DFT results

With r2SCAN+U, we obtain for MgFeCrO4 (P4122) a ΔE_f of -2.37 eV atom⁻¹.
Calculations on Sr15HgCo8Nb8O48 (I-4) with r2SCAN+U yield a ΔE_f of -2.71 eV atom⁻¹.
Calculations on NaTbO2 (R-3m) with DFT (r2SCAN) yield a ΔE_f of -3.05 eV atom⁻¹.
Calculations on La2WO4(TeO3)2 (C2/c) with r2SCAN+rVV10 yield a ΔE_f of -2.50 eV atom⁻¹.